Computed values

| compound | case | theory | remark | result |
|---|---|---|---|---|
| amorphous Ga-Zn oxide (Ga:Zn = 1:5) | O atom (bonded to 1 Ga and 3 Zn; 3.15 Å from the defect) at interstitial H (charge +1; as a hydroxyl; nearest metals Zn at 2.4 Å, Zn at 2.5 Å, Zn at 2.5 Å, Zn at 2.6 Å and Zn at 2.8 Å) | r2SCAN | not checked against measurements; a learned potential made the glass; includes a lasting rearrangement of the glass; without the cell's charged background, about 0.2 eV higher per unit of positive charge; with the core hole its sign may differ | initial-state ΔBE(O 1s) vs. the O mean in the defect-free film 0.26 eV; initial-state ΔBE(O 1s) vs. the same atom without the defect 0.04 eV |
| amorphous In-Ga-Zn-O (In:Ga:Zn = 5:1:3) | O atom (bonded to 2 In, 1 Ga and 1 Zn; 3.72 Å from the defect) at an O vacancy (charge +2; the missing O was bonded to 2 In and 2 Zn; nearest metals In at 2.3 Å, In at 2.5 Å, Zn at 2.5 Å, Zn at 2.7 Å and Zn at 2.8 Å) | r2SCAN | not checked against measurements; a learned potential made the glass; includes a lasting rearrangement of the glass; without the cell's charged background, about 0.2 eV higher per unit of positive charge; with the core hole its sign may differ | initial-state ΔBE(O 1s) vs. the O mean in the defect-free film 0.24 eV; initial-state ΔBE(O 1s) vs. the same atom without the defect -0.17 eV |
| amorphous In-Ga-Zn oxide (In:Ga:Zn = 2:1:3) | O atom (bonded to 4 Zn; 3.33 Å from the defect) at an O vacancy (charge +2; the missing O was bonded to 1 Ga and 3 Zn; nearest metals Zn at 2.3 Å, Zn at 2.4 Å, Zn at 2.6 Å, Ga at 3.0 Å and Zn at 3.4 Å) | r2SCAN | not checked against measurements; a learned potential made the glass; without the cell's charged background, about 0.2 eV higher per unit of positive charge; with the core hole its sign may differ | initial-state ΔBE(O 1s) vs. the O mean in the defect-free film 0.21 eV; initial-state ΔBE(O 1s) vs. the same atom without the defect 0.12 eV |
| amorphous In-Ga-Zn-O (In:Ga:Zn = 2:1:2) | O atom (bonded to 1 In, 1 Ga and 2 Zn; 3.61 Å from the defect) at an O vacancy (charge 0; the missing O was bonded to 2 In and 1 Ga; nearest metals In at 1.5 Å, In at 2.0 Å, Ga at 2.1 Å, Ga at 3.2 Å and Zn at 3.4 Å) | r2SCAN | not checked against measurements; a learned potential made the glass; with the core hole its sign may differ | initial-state ΔBE(O 1s) vs. the O mean in the defect-free film 0.01 eV; initial-state ΔBE(O 1s) vs. the same atom without the defect -0.48 eV |
| low-density a-InGaZnO4 model with ρ = 5.24 g·cm⁻³ | O atom (bonded to 2 In, 1 Ga and 1 Zn; 2.61 Å from the defect) at an O vacancy with one H 2.5 Å away (charge -1; as H on metal; the missing O was bonded to 2 In and 2 Zn; the metals nearest to the vacant site are In at 1.7 Å, Zn at 1.8 Å, In at 2.1 Å, Zn at 2.3 Å and Ga at 3.4 Å) | r2SCAN | not checked against measurements; a learned potential made the glass; it may ionize in a larger cell; metals trap two of the electrons, and in HSE06 such forms are almost never as stable as charge +1; without the cell's charged background, about 0.2 eV higher per unit of positive charge; with the core hole its sign may differ | initial-state ΔBE(O 1s) vs. the O mean in the defect-free film -0.25 eV; initial-state ΔBE(O 1s) vs. the same atom without the defect -0.34 eV |
| amorphous In-Ga oxide (In:Ga = 1:2) | O atom (bonded to 3 Ga; 3.12 Å from the defect) at interstitial H (charge -1; as H on metal; nearest metals Ga at 1.6 Å, Ga at 2.2 Å, Ga at 2.6 Å, In at 2.8 Å and Ga at 3.1 Å) | r2SCAN | not checked against measurements; a learned potential made the glass; usually not the lowest form at this charge; without the cell's charged background, about 0.2 eV higher per unit of positive charge; with the core hole its sign may differ | initial-state ΔBE(O 1s) vs. the O mean in the defect-free film 0.25 eV; initial-state ΔBE(O 1s) vs. the same atom without the defect 0.03 eV |
| amorphous oxide of In and Zn in the atomic ratio 2:1 | O atom (bonded to 4 In; 3.04 Å from the defect) at an O vacancy holding one H (charge +1; as H on metal; the missing O was bonded to 4 In; nearest metals In at 2.1 Å, In at 2.2 Å, In at 2.4 Å, In at 2.8 Å and Zn at 3.7 Å) | r2SCAN | not checked against measurements; a learned potential made the glass; the structure isn't a minimum in HSE06; without the cell's charged background, about 0.2 eV higher per unit of positive charge; with the core hole its sign may differ | initial-state ΔBE(O 1s) vs. the O mean in the defect-free film 0.47 eV; initial-state ΔBE(O 1s) vs. the same atom without the defect 0.05 eV |
| amorphous In-Ga-Zn-O (In:Ga:Zn = 1:1:2) | O atom (bonded to 1 In and 2 Ga; 3.39 Å from the defect) at an O vacancy (charge +2; the missing O was bonded to 2 Ga and 1 Zn; nearest metals Zn at 2.6 Å, Ga at 2.9 Å, Ga at 3.0 Å, Zn at 3.1 Å and Zn at 3.2 Å) | r2SCAN | not checked against measurements; a learned potential made the glass; includes a lasting rearrangement of the glass; without the cell's charged background, about 0.2 eV higher per unit of positive charge; with the core hole its sign may differ | initial-state ΔBE(O 1s) vs. the O mean in the defect-free film 0.81 eV; initial-state ΔBE(O 1s) vs. the same atom without the defect 0.03 eV |
| amorphous oxide of Ga and Zn in the atomic ratio 5:1 | O atom (bonded to 3 Ga; 2.77 Å from the defect) at an O vacancy holding one H (charge -1; as H on metal; the missing O was bonded to 3 Ga and 1 Zn; nearest metals Ga at 1.6 Å, Ga at 1.7 Å, Ga at 2.3 Å, Zn at 2.6 Å and Ga at 3.4 Å) | r2SCAN | not checked against measurements; a learned potential made the glass; metals trap two of the electrons; without the cell's charged background, about 0.2 eV higher per unit of positive charge; with the core hole its sign may differ | initial-state ΔBE(O 1s) vs. the O mean in the defect-free film 0.11 eV; initial-state ΔBE(O 1s) vs. the same atom without the defect -0.01 eV |
| amorphous oxide of In and Ga in the atomic ratio 1:5 | O atom (bonded to 3 Ga; 3.54 Å from the defect) at an O vacancy (charge +2; the missing O was bonded to 4 Ga; nearest metals Ga at 2.2 Å, Ga at 2.3 Å, Ga at 3.1 Å, Ga at 3.1 Å and Ga at 3.1 Å) | r2SCAN | not checked against measurements; a learned potential made the glass; includes a lasting rearrangement of the glass; without the cell's charged background, about 0.2 eV higher per unit of positive charge; with the core hole its sign may differ | initial-state ΔBE(O 1s) vs. the O mean in the defect-free film 0.12 eV; initial-state ΔBE(O 1s) vs. the same atom without the defect -0.44 eV |
| amorphous In-Ga-Zn-O (In:Ga:Zn = 5:1:6) | O atom (bonded to 2 In and 2 Zn; 3.53 Å from the defect) at interstitial H (charge +1; as a hydroxyl; nearest metals Zn at 2.4 Å, Ga at 2.6 Å, Zn at 2.6 Å, Zn at 2.7 Å and In at 2.8 Å) | r2SCAN | not checked against measurements; a learned potential made the glass; without the cell's charged background, about 0.2 eV higher per unit of positive charge; with the core hole its sign may differ | initial-state ΔBE(O 1s) vs. the O mean in the defect-free film 0.15 eV; initial-state ΔBE(O 1s) vs. the same atom without the defect 0.30 eV |
| amorphous In-Ga-Zn-O (In:Ga:Zn = 3:1:1) | O atom (bonded to 4 In; 3.86 Å from the defect) at an O vacancy holding one H (charge +1; as H on metal; the missing O was bonded to 1 In and 2 Ga; nearest metals Ga at 1.9 Å, Ga at 2.2 Å, In at 2.8 Å, In at 3.4 Å and In at 3.5 Å) | r2SCAN | not checked against measurements; a learned potential made the glass; without the cell's charged background, about 0.2 eV higher per unit of positive charge; with the core hole its sign may differ | initial-state ΔBE(O 1s) vs. the O mean in the defect-free film 0.10 eV; initial-state ΔBE(O 1s) vs. the same atom without the defect 0.11 eV |
| amorphous In-Ga-Zn-O (In:Ga:Zn = 2:3:1) | O atom (bonded to 2 In, 1 Ga and 1 Zn; to 1 In, 1 Ga and 1 Zn without the defect; 3.42 Å from the defect) at an O vacancy with one H 3.9 Å away (charge -1; as H on metal; the missing O was bonded to 1 In, 2 Ga and 1 Zn; the metals nearest to the vacant site are Zn at 1.5 Å, Ga at 1.8 Å, Ga at 2.1 Å, Zn at 2.6 Å and In at 3.6 Å) | r2SCAN | not checked against measurements; a learned potential made the glass; metals trap two of the electrons, and in HSE06 such forms are almost never as stable as charge +1; without the cell's charged background, about 0.2 eV higher per unit of positive charge; with the core hole its sign may differ | initial-state ΔBE(O 1s) vs. the O mean in the defect-free film 0.12 eV; initial-state ΔBE(O 1s) vs. the same atom without the defect 0.13 eV |
| amorphous oxide of Ga and Zn in the atomic ratio 2:1 | O atom (bonded to 2 Ga and 1 Zn; 3.81 Å from the defect) at interstitial H (charge -1; as a hydroxyl; nearest metals Ga at 2.4 Å, Zn at 2.5 Å, Ga at 2.7 Å, Zn at 2.8 Å and Ga at 2.9 Å) | r2SCAN | not checked against measurements; a learned potential made the glass; metals trap two of the electrons; includes a lasting rearrangement of the glass; without the cell's charged background, about 0.2 eV higher per unit of positive charge; with the core hole its sign may differ | initial-state ΔBE(O 1s) vs. the O mean in the defect-free film -0.14 eV; initial-state ΔBE(O 1s) vs. the same atom without the defect 0.10 eV |
| amorphous In-Ga-Zn-O (In:Ga:Zn = 10:1:1) | O atom (bonded to 3 In; 2.97 Å from the defect) at interstitial H (charge -1; as H on metal; nearest metals In at 1.8 Å, Ga at 2.3 Å, In at 2.9 Å, In at 2.9 Å and In at 3.7 Å) | r2SCAN | not checked against measurements; a learned potential made the glass; usually not the lowest form at this charge; without the cell's charged background, about 0.2 eV higher per unit of positive charge; with the core hole its sign may differ | initial-state ΔBE(O 1s) vs. the O mean in the defect-free film -0.80 eV; initial-state ΔBE(O 1s) vs. the same atom without the defect -0.23 eV |
| amorphous oxide of Ga and Zn in the atomic ratio 1:2 | O atom (bonded to 1 Ga and 3 Zn; 3.16 Å from the defect) at an O vacancy holding one H (charge -1; as H on metal; the missing O was bonded to 1 Ga and 3 Zn; nearest metals Zn at 1.8 Å, Zn at 1.9 Å, Ga at 2.3 Å, Zn at 2.4 Å and Zn at 3.3 Å) | r2SCAN | not checked against measurements; a learned potential made the glass; metals trap two of the electrons, and in HSE06 such forms are almost never as stable as charge +1; includes a lasting rearrangement of the glass; without the cell's charged background, about 0.2 eV higher per unit of positive charge; with the core hole its sign may differ | initial-state ΔBE(O 1s) vs. the O mean in the defect-free film 0.23 eV; initial-state ΔBE(O 1s) vs. the same atom without the defect -0.02 eV |
| amorphous In-Ga-Zn-O (In:Ga:Zn = 1:3:2) | O atom (bonded to 2 Ga and 1 Zn; 3.82 Å from the defect) at an O vacancy (charge 0; the missing O was bonded to 1 In, 2 Ga and 1 Zn; nearest metals In at 1.6 Å, Ga at 2.0 Å, Zn at 2.1 Å, Ga at 2.2 Å and Zn at 3.6 Å) | r2SCAN | not checked against measurements; a learned potential made the glass; with the core hole its sign may differ | initial-state ΔBE(O 1s) vs. the O mean in the defect-free film -0.25 eV; initial-state ΔBE(O 1s) vs. the same atom without the defect 0.05 eV |
| amorphous In-Ga oxide (In:Ga = 2:1) | O atom (bonded to 4 In; 3.52 Å from the defect) at interstitial H (charge +1; as a hydroxyl; nearest metals In at 2.5 Å, In at 2.7 Å, In at 2.7 Å, In at 2.8 Å and In at 2.9 Å) | r2SCAN | not checked against measurements; a learned potential made the glass; without the cell's charged background, about 0.2 eV higher per unit of positive charge; with the core hole its sign may differ | initial-state ΔBE(O 1s) vs. the O mean in the defect-free film -0.20 eV; initial-state ΔBE(O 1s) vs. the same atom without the defect 0.09 eV |
| amorphous oxide of In and Zn in the atomic ratio 1:3 | O atom (bonded to 1 In and 3 Zn; 3.32 Å from the defect) at interstitial H (charge +1; as a hydroxyl; nearest metals Zn at 2.3 Å, Zn at 2.4 Å, In at 2.7 Å, Zn at 2.9 Å and Zn at 3.2 Å) | r2SCAN | not checked against measurements; a learned potential made the glass; includes a lasting rearrangement of the glass; without the cell's charged background, about 0.2 eV higher per unit of positive charge; with the core hole its sign may differ | initial-state ΔBE(O 1s) vs. the O mean in the defect-free film 0.13 eV; initial-state ΔBE(O 1s) vs. the same atom without the defect 0.02 eV |
| amorphous In-Ga oxide (In:Ga = 3:1) | O atom (bonded to 3 In and 1 Ga; 3.58 Å from the defect) at an O vacancy holding one H (charge -1; as H on metal; the missing O was bonded to 3 In and 1 Ga; nearest metals In at 1.9 Å, In at 2.0 Å, Ga at 2.1 Å, In at 2.7 Å and Ga at 3.7 Å) | r2SCAN | not checked against measurements; a learned potential made the glass; it may ionize in a larger cell; metals trap two of the electrons, and in HSE06 such forms are almost never as stable as charge +1; without the cell's charged background, about 0.2 eV higher per unit of positive charge; with the core hole its sign may differ | initial-state ΔBE(O 1s) vs. the O mean in the defect-free film 0.93 eV; initial-state ΔBE(O 1s) vs. the same atom without the defect -0.03 eV |
| amorphous In-Ga-Zn oxide (In:Ga:Zn = 1:3:6) | O atom (neighbours Zn at 1.91 Å (which has 4 O), Zn at 1.94 Å (4 O), In at 2.14 Å (5 O), In at 2.37 Å (4 O); 3.3 Å from the defect) at an O vacancy holding one H (charge -1; as H on metal; the missing O was bonded to 3 In and 1 Zn; nearest metals In at 2.1 Å, Zn at 2.3 Å, In at 2.4 Å, In at 2.4 Å and In at 3.1 Å) | r2SCAN | not checked against measurements; a learned potential made the glass; it may ionize in a larger cell; metals trap two of the electrons, and in HSE06 such forms are almost never as stable as charge +1; without the cell's charged background, about 0.2 eV higher per unit of positive charge; with the core hole its sign may differ | initial-state ΔBE(O 1s) vs. the O mean in the defect-free film -0.36 eV; initial-state ΔBE(O 1s) vs. the same atom without the defect -0.79 eV |
| amorphous oxide of Ga and Zn in the atomic ratio 1:1 | O atom (bonded to 1 Ga and 2 Zn; 2.97 Å from the defect) at interstitial H (charge -1; as H on metal; nearest metals Zn at 1.7 Å, Zn at 1.7 Å, Ga at 2.6 Å, Ga at 3.0 Å and Zn at 3.4 Å) | r2SCAN | not checked against measurements; a learned potential made the glass; the structure isn't a minimum in HSE06; usually not the lowest form at this charge; without the cell's charged background, about 0.2 eV higher per unit of positive charge; with the core hole its sign may differ | initial-state ΔBE(O 1s) vs. the O mean in the defect-free film -0.10 eV; initial-state ΔBE(O 1s) vs. the same atom without the defect -0.09 eV |
| amorphous In-Ga-Zn-O (In:Ga:Zn = 3:2:1) | O atom (bonded to 3 In; 2.95 Å from the defect) at interstitial H (charge -1; as H on metal; nearest metals Zn at 1.7 Å, In at 1.8 Å, In at 2.6 Å, In at 3.3 Å and Ga at 3.7 Å) | r2SCAN | not checked against measurements; a learned potential made the glass; usually not the lowest form at this charge; without the cell's charged background, about 0.2 eV higher per unit of positive charge; with the core hole its sign may differ | initial-state ΔBE(O 1s) vs. the O mean in the defect-free film -0.41 eV; initial-state ΔBE(O 1s) vs. the same atom without the defect 0.04 eV |
| amorphous In-Zn oxide (In:Zn = 1:1) | O atom (neighbours Zn at 1.99 Å (which has 4 O), In at 2.10 Å (6 O), In at 2.23 Å (6 O), In at 2.28 Å (5 O)), defect-free, quenched sample 5 | r2SCAN | not checked against measurements; a learned potential made the glass | initial-state ΔBE(O 1s) vs. the O mean in the defect-free film -0.02 eV |